DFT results

When the B + V system (two neutral atoms in free space) (lowest electronic state found, relative to the separate atoms) is calculated with scalar-relativistic CCSD(T) (remark: not checked against measurements; less sure, as one determinant describes the pair poorly), the interaction energy (0.9 Å apart) is 31.42 eV.

When β1-NiZn [P4/mmm] is calculated with r2SCAN + spin-orbit coupling (remark: not checked against measurements), the ballistic conductance per area (across the (001) plane) is 1.05 ×10¹⁵ S/m², the ballistic conductance per area (across the (100) plane) is 0.681 ×10¹⁵ S/m², the ballistic conductance per area (across the (110) plane) is 0.591 ×10¹⁵ S/m², the ballistic conductance per area (across the (101) plane) is 0.779 ×10¹⁵ S/m², the ballistic conductance per area (across the (111) plane) is 0.730 ×10¹⁵ S/m² and the ballistic conductance per area (mean over all planes) is 0.763 ×10¹⁵ S/m².

We ran scalar-relativistic r2SCAN on the Zn + Y system (two neutral atoms in free space) (lowest electronic state found, spin-unrestricted) and found that its expectation value of S² (0.25 Å apart) is 3.75, its expectation value of S² (0.3 Å apart) is 0.75, its expectation value of S² (0.35 Å apart) is 0.75, its expectation value of S² (0.4 Å apart) is 0.75, its expectation value of S² (0.45 Å apart) is 0.76 and its expectation value of S² (0.5 Å apart) is 0.76.

We ran hybrid DFT (HSE06) on the H_i-N_i associate in wurtzite GaN (charge +1, spin 1/2, about C1 symmetry, nucleus: Ga with 4 N at 1.90 to 1.94 Å, 1.92 Å from the atom with the most spin) (remark: the isotropic part lacks core polarization) and found that its principal ⁶⁹Ga hyperfine value (smallest in size) is -58.8 MHz, its principal ⁶⁹Ga hyperfine value (middle in size) is -59.4 MHz and its principal ⁶⁹Ga hyperfine value (largest in size) is -64.5 MHz.

We ran r2SCAN+rVV10 on wz-Al0.75Sc0.25N with Si and compensating vacancies on 6.25% and 2.08% of the cation lattice sites, respectively ((0001) film at -2% biaxial strain, one quasi-random Al32Sc12Si3N48 cell) and found that its mean Born effective charge of Al (perpendicular to c) is 2.61 e, its mean Born effective charge of Al (along c) is 2.71 e, its mean Born effective charge of Sc (perpendicular to c) is 3.03 e, its mean Born effective charge of Sc (along c) is 3.25 e, its mean Born effective charge of Si (perpendicular to c) is 3.18 e and its mean Born effective charge of Si (along c) is 3.38 e.

When NH2OH + Si(OH)3(NHSiH3) → Si(OH)3(ONH2) + SiH3(NH2) (in water) (undissociated molecules at 1 mol/L in pure water, no explicit solvent) is calculated with PBE0-D3(BJ)/SMD//B3LYP-D4 (remark: checked against only a few measurements), the Gibbs energy of reaction at 25 °C is -19.6 kJ/mol.

We ran PBEsol on HSE06 geometries on Rh_Ga in InGaZnO4 [#10] (Ga and Zn ordered in rows, charge +1, spin 1/2, about Cs symmetry, nucleus: O with 1 Ga at 1.89 Å, 1 Rh at 1.93 Å and 1 Zn at 2.06 Å, 1.93 Å from the atom with the most spin, mean of 2 alike) and found that its isotropic ¹⁷O hyperfine coupling a is -39.0 MHz, its axial ¹⁷O hyperfine coupling b (A∥ = a + 2b) is -15.4 MHz, its quadrupole coupling eQVzz/h of ¹⁷O is 7.56 MHz and its net spin on the atom (in its Voronoi cell) is 0.095 electrons.

We ran HSE06 on r2SCAN geometries on an H atom (neighbours Zn at 1.67 Å (which has 3 O), Zn at 1.71 Å (4 O); nearest O at 2.44 and 2.55 Å) at interstitial H (charge -1; as H on metal; nearest metals Zn at 1.7 Å, Zn at 1.7 Å, Zn at 2.6 Å, Zn at 2.6 Å and Zn at 2.7 Å) in amorphous InZnO_x (In/Zn = 1/3) (remark: such values missed their lab check, which had only other elements; a learned potential made the glass; usually not the lowest form at this charge) and found that its quadrupole coupling C_Q of ²H is 0.053 MHz and its field-gradient asymmetry η is 0.54.

When aniline adsorbed on H-terminated Si0.5Ge0.5(100)-(2×1) (one H per dimer atom) (1.22 nm² cell) is calculated with r2SCAN+rVV10 (remark: one random arrangement of the alloy), the shortest distance from the molecule's C to the surface's H is 2.64 Å.

We ran hybrid DFT (HSE06) on Bi_C in 3C-SiC (remark: a further charge may be stable; this method missed its lab check) and found that its lowest stable charge is 0.00 e.

We ran HISS on a near-interface O vacancy at Al2O3 on cation-terminated In0.5Ga0.5As(001) (4.5 Å into the amorphous Al2O3 from interface 2, the lower cation-terminated (001) face of In0.5Ga0.5As against Al2O3, at a site bonded to 3 Al) (remark: one site in one model; a lower structure may be missing; the same calculation in HSE06 missed its lab check) and found that its effective correlation energy U (charge +1) is 0.06 eV.

When C2H6 adsorbed on hydroxylated α-Al2O3(0001), with 15.3 bridging OH per nm² (coverage 0.73 per nm², intact) is calculated with RPBE-D3//r2SCAN+rVV10 (remark: not checked against measurements), the adsorption energy (negative if bound) is -0.32 eV.

When Si-doped rutile TiO2 (1 Si replacing Ti in 8 formula units) (stress-free, space group C2/m, the ideal rutile cell's axes a ≤ b, single domain at 0 K and fixed strain) is calculated with DFT-LDA (remark: the same calculation in r2SCAN+rVV10 missed its lab check; undoped rutile TiO2 comes out much too soft), the mean static permittivity is 94.6, the static permittivity along a is 80.6, the static permittivity along b is 80.6 and the static permittivity along c is 123.

We ran ωB97M-V//ωB97X-D3(BJ) on the gas-phase dissociation MnO3Cl⁻ → MnO2Cl + O⁻ (remark: not checked against measurements; unsure, as CCSD(T) disagrees; the double hybrid and the other functionals disagree; a ground state's spin is unsure) and found that its dissociation energy at 0 K is 5.12 eV.

We ran DD-PBE0 on one extra H2O molecule (intact or dissociated into two OH groups) in amorphous In-Ga-Zn-O (In:Ga:Zn = 1:1:2) (at a site beside a void where it rests at charge 0 as two hydroxyls, with O bonded to Zn at 1.92 Å, Zn at 2.08 Å, In at 2.35 Å, and O bonded to Ga at 1.83 Å, Zn at 1.97 Å, Fermi level at the conduction band minimum, against water vapour) (remark: a learned potential made the glass; not checked against measurements, and a related check on crystals missed; without dispersion; one site in one model) and found that its formation energy (charge 0) is -1.46 eV.

We ran B3LYP-D4/C-PCM with no outer waters on [Zn(C3H4N2)(H2O)5]²⁺ dissolved in water (octahedral, singlet, ligand bound by 1 ring N, protonated at ring N; ligand, in any protonation state: imidazole) and found that its O-H bond length of the most positive H is 0.971 Å, its zero-point energy is 513.7 kJ/mol and its coordination number of Zn is 6.